formula & space group & case & theory & computed band gap [eV] & expt. \\
\hline
rock-salt RbCl & Fm-3m & (001) surface, 16.3 Å film & HSE06@PBE & 6.09 & bulk RbCl (Fm-3m): band gap = 8.3 eV \\
PtAu & P-6m2 & (11-20) surface, 8.3 Å film & WC & 0.00 & bulk Au0.5Pt0.5 (alloy): band gap = 0 eV (metallic, no gap) \\
ilmenite LiNbO$_3$ (0001) & - & 18.9 Å film & r2SCAN+rVV10 & 4.42 & bulk LiNbO3 (trigonal, R3c): band gap = 4.0 eV \\
AlIn$_3$S$_6$ & R3, no. 146 & - & HSE06@PBE & 1.94 & - \\